Relaxed structures from a DFT study of Si substituting for Cu at the coincidence interface of Al-terminated θ-CuAl2(001) with Ti(0001)

They can include metastable forms and reference structures, such as a clean host or a free molecule. Learned potentials proposed many of the starting structures, and made any amorphous part.

A periodic cell (Al60Cu29SiTi60), relaxed in r2SCAN with the first 33 atoms held:
150
Lattice="6.0007 6.0007 0 -12.0015 6.0007 0 -1.7239 -0.3663 21.6312" pbc="T T T"
Cu -4.832 5.656 0.276
Al -7.832 8.625 0.277
Al -4.163 10.399 0.41
Al -1.536 2.36 0.466
Ti 0.922 6.165 18.392
Ti -7.492 8.605 18.368
Ti -3.84 4.972 18.502
Ti -0.301 1.353 18.566
Ti -6.139 2.636 18.611
Ti 3.599 5.186 18.623
Ti -8.747 3.722 18.656
Ti -0.957 4.064 18.813
Ti -9.323 6.45 18.86
Ti -4.796 7.582 18.874
Ti 1.766 3.114 19.14
Ti -6.548 5.341 19.232
Ti -2.065 6.854 19.246
Ti -3.009 1.9 19.301
Ti -5.499 10.45 19.293
Cu -2.578 4.207 20.701
Cu 0.561 7.338 20.675
Cu -8.02 9.751 20.707
Al -4.906 3.702 20.839
Cu -11.01 6.674 20.825
Al 1.985 5.353 20.946
Al -6.831 7.6 20.859
Al -1.377 0.163 21.082
Al -0.518 2.738 21.098
Al -9.131 5.097 21.092
Al -7.426 2.849 21.201
Al -4.099 6.186 21.247
Cu -3.94 8.69 21.194
Al -0.828 5.589 21.53
Cu -3.83 7.799 1.304
Cu -6.893 10.858 1.29
Cu -1.027 4.823 1.383
Cu -10.035 7.77 1.384
Cu 2.022 7.756 1.38
Cu -6.739 4.514 1.488
Al -7.906 6.68 2.373
Al -5.989 8.687 2.422
Al 0.03 2.773 2.632
Al -3.018 3.795 2.578
Al 2.995 3.821 2.552
Al -10.841 5.686 2.649
Al 1.046 5.738 2.641
Al -1.97 6.787 2.591
Al 4.088 6.763 2.617
Al -2.85 9.732 2.596
Al -4.925 5.777 2.725
Al 0.012 8.598 2.719
Cu -6.922 10.712 3.696
Cu -3.925 1.757 3.789
Cu -6.958 4.773 3.849
Cu -0.981 4.773 3.774
Cu -9.917 7.74 3.759
Cu -3.992 7.822 3.758
Al -0.017 0.801 4.891
Al -3.059 5.747 4.929
Al 2.991 5.659 4.907
Al -7.911 8.707 4.943
Al -1.887 2.727 4.951
Al -4.9 3.816 5
Al 1.083 3.831 4.96
Al -8.987 5.718 4.993
Al -6.027 6.836 5.027
Al -0.002 6.833 4.983
Al -1.925 8.71 4.992
Al -4.928 9.8 4.959
Cu -6.962 10.714 6.118
Cu -3.925 1.747 6.172
Cu -6.954 4.738 6.245
Cu -0.986 4.803 6.16
Cu -9.981 7.782 6.15
Cu -4.004 7.806 6.198
Al -1.844 0.752 7.125
Al -10.947 5.729 7.146
Al -1.971 6.91 7.167
Al -0.018 2.773 7.285
Al -3.077 3.916 7.264
Al 1.179 5.647 7.273
Al -7.9 6.814 7.337
Al -3.004 9.738 7.336
Al -5.892 2.704 7.37
Al 3.074 3.71 7.358
Al -4.989 5.853 7.402
Al -5.921 8.72 7.503
Cu -3.632 1.713 8.566
Cu -1.051 5.106 8.55
Cu -10.054 7.682 8.621
Cu -6.893 10.745 8.622
Cu -6.965 4.576 8.699
Al -0.866 1.313 9.546
Al -1.378 7.932 9.619
Al -3.445 5.926 9.677
Al -2.317 3.466 9.834
Al 0.564 3.678 9.793
Al 3.035 5.23 9.752
Al -10.966 5.494 9.811
Al 0.715 6.405 9.829
Al -5.961 6.707 9.801
Al -7.913 8.713 9.77
Al -8.526 6.134 9.927
Si -3.17 9.68 9.899
Al -5.021 3.29 9.969
Ti -5.557 9.123 11.312
Ti -3.264 1.38 11.382
Ti -1.402 5.564 11.368
Ti -10.31 7.814 11.421
Ti -7.006 4.404 11.508
Ti -12.794 5.808 11.726
Ti -2.894 8.055 11.786
Ti 1.392 4.948 11.997
Ti -7.408 7.249 12.047
Ti -0.923 2.623 12.114
Ti -3.544 4.004 12.119
Ti -9.67 4.953 12.145
Ti 0.019 7.604 12.161
Ti -4.851 6.177 12.304
Ti -8.279 9.631 12.387
Ti -5.626 3.406 14.044
Ti -0.947 4.526 14.026
Ti -9.335 6.909 14.043
Ti -4.577 8.153 14.029
Ti -5.738 10.579 14.01
Ti -3.164 2.244 14.1
Ti 1.526 3.346 14.093
Ti 3.805 5.737 14.055
Ti -2.072 6.967 14.063
Ti -6.838 5.734 14.187
Ti -8.36 3.591 14.277
Ti -0.003 1.206 14.447
Ti 1.156 6.073 14.449
Ti -7.167 8.352 14.63
Ti -3.586 4.901 14.707
Ti -0.274 7.557 16.07
Ti -9.853 5.078 16.186
Ti -8.673 9.941 16.156
Ti -1.438 2.743 16.32
Ti -5.076 6.378 16.356
Ti -3.014 0.611 16.521
Ti -6.651 4.163 16.574
Ti 0.734 4.217 16.624
Ti -1.731 5.416 16.648
Ti -10.203 7.718 16.613
Ti -5.379 9.017 16.626
Ti -4.138 3.01 16.697
Ti -12.503 5.42 16.662
Ti -7.718 6.573 16.677
Ti -2.899 7.884 16.702

A periodic cell (Al60Cu29SiTi60), relaxed in r2SCAN with the first 33 atoms held:
150
Lattice="6.0007 6.0007 0 -12.0015 6.0007 0 -1.7239 -0.3663 21.6312" pbc="T T T"
Cu -4.832 5.656 0.276
Al -7.832 8.625 0.277
Al -4.163 10.399 0.41
Al -1.536 2.36 0.466
Ti 0.922 6.165 18.392
Ti -7.492 8.605 18.368
Ti -3.84 4.972 18.502
Ti -0.301 1.353 18.566
Ti -6.139 2.636 18.611
Ti 3.599 5.186 18.623
Ti -8.747 3.722 18.656
Ti -0.957 4.064 18.813
Ti -9.323 6.45 18.86
Ti -4.796 7.582 18.874
Ti 1.766 3.114 19.14
Ti -6.548 5.341 19.232
Ti -2.065 6.854 19.246
Ti -3.009 1.9 19.301
Ti -5.499 10.45 19.293
Cu -2.578 4.207 20.701
Cu 0.561 7.338 20.675
Cu -8.02 9.751 20.707
Al -4.906 3.702 20.839
Cu -11.01 6.674 20.825
Al 1.985 5.353 20.946
Al -6.831 7.6 20.859
Al -1.377 0.163 21.082
Al -0.518 2.738 21.098
Al -9.131 5.097 21.092
Al -7.426 2.849 21.201
Al -4.099 6.186 21.247
Cu -3.94 8.69 21.194
Al -0.828 5.589 21.53
Cu -3.814 7.787 1.29
Cu -6.876 10.841 1.306
Cu -0.989 4.799 1.39
Cu 2.057 7.72 1.383
Cu -10.018 7.764 1.396
Cu -6.727 4.498 1.477
Al -7.894 6.668 2.369
Al -5.97 8.669 2.418
Al 0.052 2.756 2.645
Al -2.981 3.765 2.585
Al 3.022 3.801 2.578
Al 1.08 5.713 2.643
Al 4.122 6.746 2.63
Al -1.946 6.768 2.578
Al -2.842 9.72 2.587
Al -10.825 5.68 2.66
Al -4.895 5.742 2.717
Al 0.044 8.578 2.7
Cu -3.975 7.793 3.734
Cu -6.891 10.697 3.719
Cu -3.894 1.735 3.788
Cu -6.94 4.763 3.827
Cu -0.952 4.754 3.784
Cu -9.908 7.728 3.785
Al 0.019 0.769 4.95
Al 3.031 5.647 4.926
Al -3.037 5.716 4.916
Al -1.889 8.673 4.937
Al -1.856 2.698 4.968
Al -4.878 3.784 4.982
Al 1.121 3.813 4.984
Al -8.975 5.717 4.989
Al -6.033 6.835 4.994
Al 0.04 6.815 4.973
Al -7.913 8.712 4.98
Al -4.904 9.786 4.951
Cu -4.002 7.755 6.146
Cu -3.902 1.739 6.177
Cu -6.919 4.733 6.2
Cu -0.965 4.8 6.161
Cu -9.978 7.746 6.204
Cu -6.908 10.711 6.162
Al -1.935 6.914 7.145
Al -3.008 9.806 7.13
Al -1.834 0.704 7.169
Al -0.026 2.787 7.304
Al -3.05 3.898 7.272
Al 1.219 5.634 7.268
Al -7.92 6.813 7.345
Al -5.888 2.717 7.365
Al 3.148 3.718 7.388
Al -11.018 5.717 7.357
Al -4.991 5.779 7.383
Al -6.008 8.792 7.484
Cu -3.613 1.71 8.565
Cu -1.017 5.112 8.552
Cu -3.987 7.824 8.622
Cu -7.032 4.649 8.66
Cu -10.133 7.743 8.663
Al -0.8 1.341 9.585
Al -1.399 7.899 9.607
Al 3.222 5.253 9.706
Al -2.271 3.451 9.837
Al 0.586 3.706 9.834
Al -3.452 5.757 9.756
Al 0.755 6.4 9.818
Al -5.972 6.765 9.821
Al -7.988 8.725 9.765
Al -3.282 9.781 9.757
Al -5.022 3.303 9.935
Al -8.589 6.196 9.938
Si -11.059 5.591 9.951
Ti -3.222 1.375 11.347
Ti -5.636 9.203 11.301
Ti -1.346 5.549 11.399
Ti -7.043 4.391 11.484
Ti -10.338 7.819 11.454
Ti -3.066 8.014 11.691
Ti -12.754 5.924 11.813
Ti 1.433 5.011 12.013
Ti -3.553 4.016 12.101
Ti -9.702 4.962 12.139
Ti -7.447 7.278 12.053
Ti 0.016 7.652 12.133
Ti -0.932 2.69 12.157
Ti -8.268 9.693 12.345
Ti -4.925 6.145 12.371
Ti -5.635 3.423 14.044
Ti -9.372 6.919 14.039
Ti -2.094 6.992 14.014
Ti -4.599 8.165 14.038
Ti -5.749 10.596 14.032
Ti -3.173 2.244 14.078
Ti 1.53 3.38 14.089
Ti -0.953 4.56 14.059
Ti 3.785 5.745 14.078
Ti -6.896 5.736 14.192
Ti -8.382 3.587 14.255
Ti -0.022 1.24 14.479
Ti 1.131 6.112 14.451
Ti -7.194 8.367 14.623
Ti -3.591 4.907 14.693
Ti -0.3 7.567 16.064
Ti -9.854 5.08 16.192
Ti -8.68 9.948 16.174
Ti -1.461 2.76 16.329
Ti -5.095 6.38 16.339
Ti -3.027 0.622 16.528
Ti -6.669 4.17 16.578
Ti 0.724 4.229 16.622
Ti -1.745 5.427 16.65
Ti -10.212 7.727 16.615
Ti -5.391 9.021 16.626
Ti -4.158 3.019 16.685
Ti -12.507 5.428 16.67
Ti -7.727 6.582 16.677
Ti -2.919 7.891 16.691

A periodic cell (Al60Cu29SiTi60), relaxed in r2SCAN with the first 33 atoms held:
150
Lattice="6.0007 6.0007 0 -12.0015 6.0007 0 -1.7239 -0.3663 21.6312" pbc="T T T"
Cu -4.832 5.656 0.276
Al -7.832 8.625 0.277
Al -4.163 10.399 0.41
Al -1.536 2.36 0.466
Ti 0.922 6.165 18.392
Ti -7.492 8.605 18.368
Ti -3.84 4.972 18.502
Ti -0.301 1.353 18.566
Ti -6.139 2.636 18.611
Ti 3.599 5.186 18.623
Ti -8.747 3.722 18.656
Ti -0.957 4.064 18.813
Ti -9.323 6.45 18.86
Ti -4.796 7.582 18.874
Ti 1.766 3.114 19.14
Ti -6.548 5.341 19.232
Ti -2.065 6.854 19.246
Ti -3.009 1.9 19.301
Ti -5.499 10.45 19.293
Cu -2.578 4.207 20.701
Cu 0.561 7.338 20.675
Cu -8.02 9.751 20.707
Al -4.906 3.702 20.839
Cu -11.01 6.674 20.825
Al 1.985 5.353 20.946
Al -6.831 7.6 20.859
Al -1.377 0.163 21.082
Al -0.518 2.738 21.098
Al -9.131 5.097 21.092
Al -7.426 2.849 21.201
Al -4.099 6.186 21.247
Cu -3.94 8.69 21.194
Al -0.828 5.589 21.53
Cu -3.812 7.784 1.294
Cu -6.857 10.841 1.313
Cu -0.968 4.795 1.393
Cu 2.094 7.683 1.392
Cu -10.005 7.769 1.397
Cu -6.71 4.491 1.473
Al -7.876 6.659 2.362
Al -5.962 8.671 2.433
Al 0.073 2.756 2.65
Al -2.95 3.744 2.594
Al 3.061 3.804 2.591
Al 1.101 5.699 2.65
Al -1.928 6.769 2.576
Al -2.826 9.72 2.58
Al -10.803 5.685 2.667
Al -4.865 5.729 2.716
Al 4.157 6.743 2.653
Al 0.071 8.566 2.69
Cu -3.958 7.796 3.738
Cu -6.856 10.704 3.748
Cu -3.87 1.721 3.8
Cu -6.912 4.753 3.819
Cu -0.932 4.754 3.788
Cu -9.877 7.734 3.782
Al -3.013 5.708 4.915
Al -1.861 8.673 4.929
Al 0.074 0.778 4.978
Al -1.818 2.694 4.975
Al -4.857 3.779 4.979
Al 1.136 3.804 4.992
Al 3.06 5.631 4.955
Al -8.925 5.743 4.989
Al -6.008 6.828 4.987
Al 0.059 6.802 4.978
Al -7.871 8.719 4.985
Al -4.855 9.806 4.967
Cu -3.974 7.758 6.144
Cu -3.881 1.726 6.179
Cu -6.889 4.734 6.197
Cu -0.942 4.778 6.176
Cu -9.926 7.771 6.214
Cu -6.845 10.729 6.203
Al -1.907 6.921 7.125
Al -2.97 9.806 7.133
Al -1.786 0.765 7.162
Al -3.041 3.886 7.262
Al 1.206 5.625 7.29
Al -7.888 6.83 7.34
Al -5.869 2.712 7.365
Al 0.1 2.78 7.367
Al 3.134 3.711 7.36
Al -10.839 5.828 7.407
Al -4.981 5.792 7.381
Al -5.956 8.742 7.487
Cu -3.636 1.691 8.567
Cu -1.082 5.117 8.557
Cu -3.946 7.821 8.63
Cu -7.012 4.639 8.662
Cu -6.817 10.79 8.74
Al -0.85 1.352 9.581
Al -1.442 7.905 9.602
Al 2.985 5.2 9.728
Al -7.943 8.712 9.738
Al -2.343 3.45 9.845
Al -3.491 5.752 9.772
Al 0.668 6.423 9.825
Al -5.973 6.749 9.816
Al -3.27 9.794 9.76
Al -5.061 3.279 9.941
Al 0.46 3.729 9.876
Al -8.631 6.227 9.871
Si -11.03 5.622 10.016
Ti -5.652 9.222 11.234
Ti -3.308 1.38 11.363
Ti -1.41 5.543 11.415
Ti -7.056 4.426 11.47
Ti -10.41 7.821 11.518
Ti -3.091 8.022 11.696
Ti -12.851 5.87 11.761
Ti 1.373 5.007 12.017
Ti -7.473 7.277 12.02
Ti -3.603 4.016 12.103
Ti -9.702 4.95 12.145
Ti -0.038 7.643 12.143
Ti -1.005 2.65 12.156
Ti -4.943 6.162 12.378
Ti -8.313 9.667 12.356
Ti -5.652 3.422 14.045
Ti -9.365 6.91 14.047
Ti -2.116 6.99 14.024
Ti -4.609 8.182 14.032
Ti -5.769 10.598 14.003
Ti -3.205 2.236 14.089
Ti 1.516 3.36 14.089
Ti -0.967 4.548 14.058
Ti 3.771 5.741 14.073
Ti -6.901 5.739 14.189
Ti -8.387 3.587 14.269
Ti -0.022 1.227 14.444
Ti 1.116 6.098 14.454
Ti -7.196 8.363 14.608
Ti -3.599 4.899 14.694
Ti -0.308 7.567 16.065
Ti -9.869 5.08 16.189
Ti -8.688 9.94 16.169
Ti -1.465 2.75 16.316
Ti -5.099 6.385 16.333
Ti -3.035 0.615 16.526
Ti -6.673 4.173 16.582
Ti 0.717 4.223 16.623
Ti -10.22 7.722 16.616
Ti -5.398 9.023 16.624
Ti -4.162 3.015 16.689
Ti -12.517 5.43 16.657
Ti -1.75 5.422 16.65
Ti -7.734 6.583 16.673
Ti -2.923 7.889 16.694

A periodic cell (Al60Cu29SiTi60), relaxed in r2SCAN with the first 33 atoms held:
150
Lattice="6.0007 6.0007 0 -12.0015 6.0007 0 -1.7239 -0.3663 21.6312" pbc="T T T"
Cu -4.832 5.656 0.276
Al -7.832 8.625 0.277
Al -4.163 10.399 0.41
Al -1.536 2.36 0.466
Ti 0.922 6.165 18.392
Ti -7.492 8.605 18.368
Ti -3.84 4.972 18.502
Ti -0.301 1.353 18.566
Ti -6.139 2.636 18.611
Ti 3.599 5.186 18.623
Ti -8.747 3.722 18.656
Ti -0.957 4.064 18.813
Ti -9.323 6.45 18.86
Ti -4.796 7.582 18.874
Ti 1.766 3.114 19.14
Ti -6.548 5.341 19.232
Ti -2.065 6.854 19.246
Ti -3.009 1.9 19.301
Ti -5.499 10.45 19.293
Cu -2.578 4.207 20.701
Cu 0.561 7.338 20.675
Cu -8.02 9.751 20.707
Al -4.906 3.702 20.839
Cu -11.01 6.674 20.825
Al 1.985 5.353 20.946
Al -6.831 7.6 20.859
Al -1.377 0.163 21.082
Al -0.518 2.738 21.098
Al -9.131 5.097 21.092
Al -7.426 2.849 21.201
Al -4.099 6.186 21.247
Cu -3.94 8.69 21.194
Al -0.828 5.589 21.53
Cu -3.809 7.837 1.295
Cu -6.845 10.89 1.291
Cu -0.977 4.849 1.388
Cu -10 7.826 1.4
Cu 2.023 7.829 1.375
Cu -6.696 4.552 1.496
Al -7.881 6.708 2.35
Al -5.963 8.722 2.438
Al 0.057 2.81 2.646
Al -2.982 3.858 2.577
Al 3.052 3.888 2.556
Al 1.095 5.793 2.641
Al -1.937 6.826 2.57
Al 4.104 6.794 2.606
Al -2.797 9.785 2.584
Al -10.77 5.743 2.651
Al -4.878 5.847 2.721
Al 0.038 8.652 2.749
Cu -3.928 7.893 3.749
Cu -6.847 10.785 3.696
Cu -3.878 1.824 3.782
Cu -0.932 4.833 3.781
Cu -9.856 7.818 3.782
Cu -6.905 4.857 3.859
Al 0.054 0.901 4.886
Al -1.847 2.792 4.948
Al 3.055 5.74 4.911
Al -3.006 5.809 4.93
Al -7.839 8.796 4.93
Al -4.809 9.925 4.945
Al -4.86 3.884 5.021
Al 1.146 3.902 4.972
Al -5.968 6.924 5.008
Al 0.056 6.901 4.979
Al -1.838 8.809 4.987
Al -8.857 5.871 5.075
Cu -6.869 10.82 6.104
Cu -3.894 1.831 6.172
Cu -0.926 4.866 6.161
Cu -9.876 7.896 6.198
Cu -3.91 7.895 6.159
Cu -6.87 4.857 6.286
Al -1.783 0.855 7.111
Al -10.873 5.883 7.138
Al -1.835 7.011 7.141
Al 0.048 2.843 7.318
Al 3.211 3.793 7.332
Al -3.023 3.955 7.269
Al 1.237 5.719 7.258
Al -4.937 5.909 7.35
Al -5.974 8.752 7.323
Al -2.894 9.944 7.265
Al -5.844 2.88 7.46
Al -7.897 6.659 7.811
Cu -1.057 5.117 8.549
Cu -3.638 1.714 8.563
Cu -3.781 7.999 8.605
Cu -6.72 10.886 8.598
Cu -9.924 7.931 8.701
Al -0.871 1.26 9.598
Al 3.033 5.295 9.601
Al -3.469 5.72 9.654
Al -1.397 7.872 9.674
Al -2.291 3.387 9.838
Al 0.475 3.671 9.839
Si -8.767 4.079 9.827
Al -10.616 5.887 9.773
Al 0.708 6.365 9.845
Al -5.856 6.861 9.778
Al -7.892 8.881 9.876
Al -5.251 9.451 10.02
Al -5.023 3.192 10.053
Ti -8.218 6.464 11.006
Ti -3.234 1.269 11.402
Ti -1.418 5.522 11.377
Ti -3.381 7.963 11.473
Ti -6.828 11.404 11.513
Ti -10.498 7.864 11.572
Ti -7.104 4.036 11.744
Ti 1.434 4.894 11.984
Ti -1.003 2.516 12.13
Ti -9.916 4.663 12.134
Ti -6.294 8.26 12.125
Ti -3.506 3.888 12.151
Ti 0.073 7.526 12.202
Ti -4.911 5.924 12.259
Ti -8.467 9.33 12.54
Ti -9.403 6.817 13.927
Ti -2.095 6.984 13.9
Ti -0.993 4.518 14.02
Ti 3.743 5.636 13.985
Ti -6.944 5.806 14.002
Ti -3.184 2.188 14.13
Ti 1.417 3.249 14.146
Ti -5.645 3.43 14.077
Ti -4.551 8.036 14.138
Ti -5.834 10.44 14.064
Ti -8.384 3.58 14.329
Ti -0.07 1.068 14.408
Ti 1.142 6.026 14.45
Ti -3.59 4.888 14.708
Ti -7.222 8.316 14.777
Ti -0.305 7.543 16.046
Ti -9.904 5.058 16.175
Ti -8.73 9.924 16.183
Ti -1.447 2.719 16.301
Ti -5.146 6.324 16.374
Ti -3.032 0.589 16.502
Ti -6.679 4.144 16.567
Ti 0.703 4.198 16.64
Ti -1.749 5.395 16.631
Ti -10.24 7.68 16.593
Ti -4.149 2.995 16.708
Ti -12.534 5.38 16.673
Ti -7.758 6.523 16.662
Ti -2.924 7.85 16.682
Ti -5.377 8.992 16.685

A periodic cell (Al60Cu30Ti60), relaxed in r2SCAN with the first 33 atoms held:
150
Lattice="6.0007 6.0007 0 -12.0015 6.0007 0 -1.7239 -0.3663 21.6312" pbc="T T T"
Cu -4.832 5.656 0.276
Al -7.832 8.625 0.277
Al -4.163 10.399 0.41
Al -1.536 2.36 0.466
Ti 0.922 6.165 18.392
Ti -7.492 8.605 18.368
Ti -3.84 4.972 18.502
Ti -0.301 1.353 18.566
Ti -6.139 2.636 18.611
Ti 3.599 5.186 18.623
Ti -8.747 3.722 18.656
Ti -0.957 4.064 18.813
Ti -9.323 6.45 18.86
Ti -4.796 7.582 18.874
Ti 1.766 3.114 19.14
Ti -6.548 5.341 19.232
Ti -2.065 6.854 19.246
Ti -3.009 1.9 19.301
Ti -5.499 10.45 19.293
Cu -2.578 4.207 20.701
Cu 0.561 7.338 20.675
Cu -8.02 9.751 20.707
Al -4.906 3.702 20.839
Cu -11.01 6.674 20.825
Al 1.985 5.353 20.946
Al -6.831 7.6 20.859
Al -1.377 0.163 21.082
Al -0.518 2.738 21.098
Al -9.131 5.097 21.092
Al -7.426 2.849 21.201
Al -4.099 6.186 21.247
Cu -3.94 8.69 21.194
Al -0.828 5.589 21.53
Cu -3.811 7.832 1.295
Cu -6.841 10.881 1.296
Cu -0.975 4.841 1.385
Cu -9.996 7.819 1.401
Cu 2.04 7.797 1.378
Cu -6.706 4.541 1.495
Al -7.886 6.692 2.352
Al -5.966 8.708 2.444
Al 0.065 2.8 2.644
Al -2.983 3.845 2.574
Al 3.066 3.868 2.569
Al 1.105 5.77 2.643
Al -1.934 6.819 2.563
Al 4.122 6.784 2.612
Al -2.806 9.779 2.594
Al -10.767 5.739 2.657
Al -4.885 5.828 2.718
Al 0.05 8.644 2.741
Cu -3.932 7.875 3.742
Cu -6.835 10.771 3.706
Cu -3.872 1.809 3.779
Cu -0.932 4.822 3.771
Cu -9.851 7.804 3.784
Cu -6.908 4.839 3.865
Al 0.056 0.899 4.892
Al -1.846 2.784 4.946
Al 3.067 5.728 4.913
Al -3.009 5.781 4.913
Al -7.832 8.783 4.934
Al -4.786 9.916 4.943
Al -4.866 3.866 5.02
Al 1.142 3.898 4.959
Al -5.983 6.902 4.995
Al 0.064 6.884 4.971
Al -1.837 8.783 4.976
Al -8.848 5.87 5.103
Cu -3.934 7.838 6.142
Cu -6.846 10.809 6.112
Cu -3.881 1.814 6.169
Cu -0.931 4.855 6.156
Cu -9.885 7.896 6.193
Cu -6.89 4.837 6.299
Al -1.776 0.838 7.123
Al -1.835 6.999 7.117
Al -10.859 5.886 7.17
Al 0.049 2.842 7.306
Al 3.191 3.821 7.317
Al -3.036 3.956 7.269
Al 1.229 5.717 7.261
Al -5.979 8.732 7.314
Al -2.919 9.828 7.261
Al -5.835 2.85 7.448
Al -4.986 5.89 7.383
Al -7.94 6.185 8.239
Cu -1.067 5.136 8.546
Cu -3.628 1.71 8.559
Cu -3.794 7.925 8.596
Cu -6.724 10.898 8.596
Cu -9.891 7.953 8.674
Al -0.771 1.27 9.576
Al 3.031 5.248 9.636
Al -1.429 7.966 9.629
Cu -8.743 4.138 9.732
Al -3.492 5.683 9.672
Al -2.27 3.377 9.829
Al 0.491 3.708 9.82
Al -10.47 5.909 9.805
Al 0.698 6.405 9.829
Al -5.828 6.895 9.847
Al -7.796 8.847 9.804
Al -5.146 9.494 9.941
Al -5.007 3.201 10.042
Ti -8.141 6.543 11.234
Ti -3.204 1.263 11.394
Ti -1.429 5.558 11.363
Ti -3.385 7.97 11.476
Ti -6.755 11.436 11.508
Ti -10.491 7.914 11.573
Ti -7.117 4.023 11.746
Ti 1.381 4.932 11.995
Ti -0.987 2.527 12.111
Ti -3.5 3.918 12.136
Ti -6.213 8.419 12.114
Ti -9.905 4.664 12.186
Ti 0.099 7.549 12.204
Ti -4.968 5.975 12.319
Ti -8.472 9.37 12.456
Ti -9.438 6.828 13.95
Ti -2.086 6.993 13.898
Ti -0.986 4.53 14.004
Ti 3.74 5.647 13.969
Ti -6.974 5.78 14.015
Ti -3.175 2.202 14.119
Ti 1.428 3.274 14.14
Ti -5.638 3.436 14.078
Ti -5.83 10.466 14.089
Ti -4.541 8.06 14.171
Ti -8.375 3.576 14.335
Ti -0.085 1.095 14.413
Ti 1.149 6.042 14.463
Ti -3.584 4.898 14.701
Ti -7.223 8.307 14.714
Ti -0.306 7.549 16.05
Ti -9.899 5.055 16.185
Ti -8.716 9.924 16.17
Ti -1.446 2.732 16.304
Ti -5.152 6.324 16.361
Ti -3.024 0.594 16.5
Ti -6.678 4.147 16.575
Ti 0.711 4.204 16.641
Ti -1.746 5.4 16.628
Ti -10.243 7.688 16.593
Ti -4.148 2.998 16.706
Ti -12.531 5.389 16.677
Ti -7.76 6.537 16.652
Ti -2.929 7.846 16.692
Ti -5.39 8.99 16.687

A periodic cell (Al60Cu29SiTi60), relaxed in r2SCAN with the first 33 atoms held:
150
Lattice="6.0007 6.0007 0 -12.0015 6.0007 0 -1.7239 -0.3663 21.6312" pbc="T T T"
Cu -4.832 5.656 0.276
Al -7.832 8.625 0.277
Al -4.163 10.399 0.41
Al -1.536 2.36 0.466
Ti 0.922 6.165 18.392
Ti -7.492 8.605 18.368
Ti -3.84 4.972 18.502
Ti -0.301 1.353 18.566
Ti -6.139 2.636 18.611
Ti 3.599 5.186 18.623
Ti -8.747 3.722 18.656
Ti -0.957 4.064 18.813
Ti -9.323 6.45 18.86
Ti -4.796 7.582 18.874
Ti 1.766 3.114 19.14
Ti -6.548 5.341 19.232
Ti -2.065 6.854 19.246
Ti -3.009 1.9 19.301
Ti -5.499 10.45 19.293
Cu -2.578 4.207 20.701
Cu 0.561 7.338 20.675
Cu -8.02 9.751 20.707
Al -4.906 3.702 20.839
Cu -11.01 6.674 20.825
Al 1.985 5.353 20.946
Al -6.831 7.6 20.859
Al -1.377 0.163 21.082
Al -0.518 2.738 21.098
Al -9.131 5.097 21.092
Al -7.426 2.849 21.201
Al -4.099 6.186 21.247
Cu -3.94 8.69 21.194
Al -0.828 5.589 21.53
Cu -3.811 7.8 1.309
Cu -6.848 10.84 1.302
Cu -0.958 4.809 1.399
Cu -10 7.783 1.397
Cu 2.063 7.751 1.379
Cu -6.711 4.517 1.485
Al -7.871 6.674 2.38
Al -5.96 8.673 2.455
Al -2.961 3.801 2.592
Al 3.06 3.822 2.574
Al 1.108 5.727 2.649
Al 4.136 6.743 2.608
Al -1.928 6.784 2.585
Al -2.808 9.736 2.593
Al 0.061 2.755 2.653
Al -10.795 5.697 2.66
Al -4.863 5.774 2.719
Al 0.053 8.595 2.708
Cu -6.85 10.721 3.722
Cu -3.868 1.753 3.768
Cu -6.896 4.776 3.847
Cu -0.923 4.775 3.804
Cu -9.864 7.739 3.775
Cu -3.931 7.827 3.767
Al 3.088 5.667 4.907
Al -3 5.754 4.934
Al -7.848 8.722 4.941
Al 0.071 0.781 4.952
Al -1.817 2.712 4.955
Al -4.84 3.804 4.967
Al 1.164 3.829 4.965
Al -8.905 5.72 5.012
Al -5.967 6.848 4.998
Al 0.048 6.843 4.977
Al -1.87 8.75 5.002
Al -4.844 9.831 4.975
Cu -3.851 1.736 6.133
Cu -0.933 4.814 6.209
Cu -9.887 7.75 6.172
Cu -3.927 7.836 6.193
Cu -6.865 10.735 6.158
Cu -6.852 4.75 6.253
Al -1.777 0.767 7.194
Al 1.322 5.641 7.239
Al -1.886 6.987 7.194
Al 0.083 2.734 7.266
Al -3.087 3.824 7.266
Al -4.885 5.841 7.339
Al -5.826 2.68 7.373
Al 3.17 3.705 7.366
Al -10.836 5.715 7.4
Al -7.824 6.806 7.382
Al -5.918 8.745 7.43
Al -2.847 9.818 7.494
Cu -3.665 1.647 8.528
Si -1.009 4.976 8.524
Cu -9.96 7.751 8.615
Cu -6.718 4.674 8.735
Cu -3.834 7.796 8.7
Cu -6.84 10.768 8.676
Al -0.411 1.165 9.493
Al -1.457 8.273 9.588
Al 3.04 5.317 9.683
Al -3.699 5.554 9.747
Al -8.791 5.762 9.719
Al -4.718 9.963 9.7
Al -2.229 3.206 9.807
Al 0.763 3.622 9.788
Al 0.658 6.465 9.768
Al -7.971 8.712 9.818
Al -5.987 6.88 9.857
Al -4.97 3.167 10.01
Ti -1.445 5.548 11.196
Ti -10.326 7.593 11.377
Ti -3.25 1.283 11.494
Ti -6.98 4.336 11.527
Ti -3.278 8.065 11.499
Ti -6.688 11.595 11.59
Ti -7.816 6.961 11.944
Ti -5.977 8.913 11.887
Ti -0.811 2.563 12.033
Ti 1.237 5.001 11.972
Ti -3.461 3.967 12.102
Ti -0.025 7.599 12.104
Ti -9.768 4.822 12.155
Ti -4.903 6.128 12.402
Ti -8.521 9.606 12.376
Ti -0.988 4.551 13.949
Ti -2.111 6.978 13.877
Ti -5.605 3.428 14.016
Ti 3.783 5.71 13.998
Ti -3.139 2.257 14.136
Ti 1.42 3.313 14.116
Ti -9.475 6.848 14.059
Ti -4.525 8.132 14.149
Ti -5.748 10.58 14.089
Ti -8.339 3.602 14.218
Ti -6.888 5.763 14.178
Ti 1.175 6.072 14.426
Ti -0.108 1.199 14.452
Ti -7.22 8.362 14.526
Ti -3.587 4.904 14.711
Ti -0.307 7.568 16.016
Ti -8.697 9.936 16.117
Ti -9.846 5.036 16.223
Ti -1.459 2.764 16.352
Ti -5.115 6.352 16.364
Ti -3.024 0.609 16.51
Ti -6.679 4.165 16.572
Ti 0.723 4.229 16.624
Ti -1.736 5.432 16.633
Ti -7.74 6.599 16.649
Ti -10.243 7.712 16.618
Ti -5.419 8.997 16.646
Ti -4.163 3.008 16.699
Ti -12.513 5.415 16.674
Ti -2.922 7.885 16.681
